InF$_{3}$ in its bulk form (R-3c), etch reaction InF3(s) + 2 N2H4(g) → InF3(N2H4)2(g) by rev-vdW-DF2//r²SCAN+rVV10 (remark: only r2SCAN+rVV10 has a lab check's verdict) => total reaction energy per atom removed 0.32 eV
SnF$_{4}$ surface with (001) orientation, reaction Sn* + 4 F* + 2 Si(CH3)3(OCH3)(g) → Sn vacancy + SnF2(OCH3)2(g) + 2 SiF(CH3)3(g) at a top Sn atom (originally bonded to 6 F), 1.65 nm² cell by r²SCAN+rVV10 (remark: this method missed its lab check on which materials etch) => total reaction energy per atom removed 3.97 eV
NiO in its bulk form (Fm-3m), etch reaction NiO(s) + 2 Htfac(g) → Ni(tfac)2(g) + H2O(g) (tfac = trifluoroacetylacetonate) by RPBE//r²SCAN+rVV10 (remark: only r2SCAN+rVV10 has a lab check's verdict; another spin state is close in energy) => total reaction energy per atom removed -0.72 eV
fluorinated monoclinic HfO2(-111), with 18.3 F per nm², reaction Hf* + 4 F* + Hhfac(g) → Hf vacancy + HfF3(hfac)(g) + HF(g) at a top Hf atom (originally bonded to 6 F; already out on the surface, 6.3 Å from its lattice site), in a rebuilt form of the surface, 1.31 nm² cell by rev-vdW-DF2//r²SCAN+rVV10 (remark: r2SCAN+rVV10 missed its lab check on which materials etch; the surface has many rebuilt forms, and lower ones may exist; the surface is metastable, as it has a lower form) => total reaction energy per atom removed 2.00 eV
rutile-structured SnO$_{2}$(110) after surface fluorination to 9.3 F/nm², reaction Sn* + 4 F* + 4 CH3SH(g) → Sn vacancy + Sn(SCH3)4(g) + 4 HF(g) at a top Sn atom (originally bonded to 5 O and 1 F), 1.29 nm² cell by ωB97M-V//r²SCAN+rVV10 (remark: r2SCAN+rVV10 missed its lab check on which materials etch; sensitive to the slab's thickness) => total reaction energy per atom removed 5.34 eV
TiO$_{2}$ in its bulk form (I41/amd), etch reaction TiO2(s) + 4 CH3COOH(g) → Ti(CH3COO)4(g) + 2 H2O(g) by ωB97M-V//r²SCAN+rVV10 (remark: only r2SCAN+rVV10 has a lab check's verdict; the last uptake includes an O atom's return to its site) => total reaction energy per atom removed 0.56 eV
CuCl surface with (110) orientation, reaction Cu* + Cl* + H2(g) → Cu vacancy + CuH(g) + HCl(g) at a top Cu atom (originally bonded to 3 Cl), 1.60 nm² cell by RPBE//r²SCAN+rVV10 (remark: r2SCAN+rVV10 missed its lab check on which materials etch; the whole slab distorted, so it may not be the real surface) => total reaction energy per atom removed 2.45 eV
MgF$_{2}$ surface with (110) orientation, reaction Mg* + 2 F* + CH3COOH(g) → Mg vacancy + MgF(CH3COO)(g) + HF(g) at a top Mg atom (originally bonded to 5 F), 1.58 nm² cell by r²SCAN+rVV10 (remark: this method missed its lab check on which materials etch) => total reaction energy per atom removed 5.72 eV
FeCl2(10-14), reaction Fe* + 2 Cl* + 2 Hhfac(g) → Fe vacancy + Fe(hfac)2(g) + 2 HCl(g) at a top Fe atom (originally bonded to 5 Cl), 1.50 nm² cell by HSE06-D3(BJ)//r²SCAN+rVV10 (remark: r2SCAN+rVV10 missed its lab check on which materials etch; includes a rearrangement of the surface; the vacancy's form may be peculiar to r2SCAN+rVV10) => total reaction energy per atom removed 2.94 eV
glassy AlF$_{3}$, reaction Al* + 3 F* + CO(g) → Al vacancy + AlF3(CO)(g) at a top Al atom (originally bonded to 5 F), 1.39 nm² cell by RPBE//r²SCAN+rVV10 (remark: not checked against measurements; one site of one small amorphous model) => total reaction energy per atom removed 1.92 eV
fluorinated α-Al2O3(0001), with 10.2 F per nm², reaction Al* + 3 F* + CH4(g) → Al vacancy + AlF2(CH3)(g) + HF(g) at a top Al atom (originally bonded to 3 F and 3 O), in a rebuilt form of the surface, 1.37 nm² cell by rev-vdW-DF2//r²SCAN+rVV10 (remark: r2SCAN+rVV10 missed its lab check on which materials etch; the surface has many rebuilt forms, and lower ones may exist) => total reaction energy per atom removed 5.75 eV
bulk BaF2 (Fm-3m), etch reaction BaF2(s) + HNMe2(g) → BaF(NMe2)(g) + HF(g) by rev-vdW-DF2//r²SCAN+rVV10 (remark: only r2SCAN+rVV10 has a lab check's verdict) => total reaction energy per atom removed 5.33 eV